Calculated properties

Hf4CN2 [I-4m2, #119], (100) facet, 6.8 Å slab
functional: PET-OMAD-S (machine-learned potential)
surface energy: 1.64 J/m2

Mg12Zn4Te15I [R3m, #160]
functional: PBEsol
remark: doubtful
largest spin moment on one atom: 0.001 μB